compound & symmetry & case & experimental value & functional & remark & result \\
\hline
Si$_{2}$H$_{8}$N$_{2}$ & P2$_{1}$/c, no. 14 & P = 2 GPa & - & DFT (LDA) & - & calculated minimum direct band gap 2.470 eV \\
Li3AuS2 & R32 & - & - & HSE12s & - & calculated minimum direct band gap 4.215 eV; reciprocal of the direction-averaged inverse hole effective mass 2.597 m0 \\
ordered In$_{0.75}$Ga$_{0.25}$Te & - & sheet, uniaxial Δa/a$_{0}$ = +0.75%, with a the shortest lattice vector & - & DFT (LDA) & - & calculated minimum direct band gap 1.212 eV \\
Ba2AuN & R-3m, #166 & - & - & DFT-HSE06 & - & calculated minimum direct band gap 1.157 eV \\
LaCuOTe & P4/nmm, no. 129 & - & band gap 2.3 eV (ZrCuSiAs type) & DFT-HSE06 & - & calculated minimum direct band gap 2.244 eV; reciprocal of the direction-averaged inverse hole effective mass 0.439 m0 \\
C18H12N2S2 & C2 & - & - & HSEsol & - & calculated minimum direct band gap 3.824 eV; reciprocal of the direction-averaged inverse hole effective mass 2.299 m0 \\
Cs2CaZn2S4 & C2/m & on the lattice of Cs2CaCd2S4 & - & DFT-PBEsol & - & calculated minimum direct band gap 2.349 eV \\
SrTaSbO$_{6}$ & P312, no. 149 & - & - & DD-r2SCANH & - & calculated minimum direct band gap 6.049 eV \\
CuAlC4N4 & P-43m & - & - & DFT (LDA) & - & calculated minimum direct band gap 3.088 eV \\
ordered Ga$_{0.5}$Al$_{0.5}$As & P3m1, no. 156 & using the InAlAs$_{2}$ cell parameters & - & GW (G0W0 from r2SCAN) & - & calculated minimum direct band gap 1.082 eV \\
Pb$_{7}$STe$_{6}$ & C2/m, no. 12 & - & - & DFT-r2SCAN & - & calculated minimum direct band gap 0.943 eV \\
Al$_{2}$SeSCl$_{2}$ & Pm, no. 6 & +2.4% [010] uniaxial strain & - & r2SCAN+D4 & - & calculated minimum direct band gap 3.993 eV \\
BaS & P6$_{3}$/mmc, no. 194 & - & BaS (phase not stated): smallest direct gap 3.94 eV (2 K, at X) & TPSS & - & calculated minimum direct band gap 2.385 eV \\
ordered Y$_{3}$Sc$_{0.5}$In$_{0.5}$N$_{4}$ & P2/m, no. 10 & ε$_{biax}$ = -0.5% in the (100) plane & - & vdW-DF-cx & - & calculated minimum direct band gap 0.419 eV \\
wurtzite CdS & P6$_{3}$mc, no. 186 & - & band gap 2.42 eV (wurtzite, at Γ) & rSCAN & - & calculated minimum direct band gap 1.495 eV \\
Al1 Bi1 Hf1 Pt2 Zr1 & No. 82 & ε_[001] = -2%, uniaxial & - & vdW-DF & - & calculated minimum direct band gap 0.864 eV \\
ordered Ga$_{0.2}$Al$_{0.8}$N & I$\bar{4}$, no. 82 & +2% [110] uniaxial strain & - & DFT-HSE06 & - & calculated minimum direct band gap 4.848 eV \\
YScRh$_{2}$Te$_{2}$ & P$\bar{4}$m2, no. 115 & - & - & GW (G0W0 from HSE06) & - & calculated minimum direct band gap 0.778 eV \\
chalcopyrite CdSiAs2 & I-42d & - & band gap 1.6 eV & AM05 & - & calculated minimum direct band gap 0.613 eV \\
GeO$_{2}$ & C2/m, no. 12 & +0.5% [001] uniaxial strain & unstrained GeO2 (rutile, P42/mnm): band gap 4.6 eV & DFT-HSE06 & - & calculated minimum direct band gap 5.589 eV; strain energy 0.048 meV per atom; uniaxial stress (tension positive) 0.135 GPa \\
CsCuBr$_{2}$I & I4/mmm, no. 139 & - & - & B1WC & doubtful & calculated minimum direct band gap 0.826 eV \\
K$_{6}$OSe$_{2}$ & P$\bar{3}$m1, no. 164 & shear strain of +4.5% between the [1$\bar{1}$00] and [0001] directions & - & DSH & - & calculated minimum direct band gap 3.827 eV; median energy of optical transitions 8.026 eV \\
Na$_{2}$LaYS$_{4}$ & I$\bar{4}$m2, no. 119 & - & - & revTPSS & - & calculated minimum direct band gap 2.364 eV \\
Mg$_{2}$CdSn$_{3}$O$_{6}$ & Cm, no. 8 & shear strain of +4.5% between the [100] and [010] directions & - & HSE06+D3 & - & calculated minimum direct band gap 2.640 eV; reciprocal of the direction-averaged inverse hole effective mass 0.845 m0; strain energy 0.945 meV per atom; shearing stress (τ) 0.436 GPa \\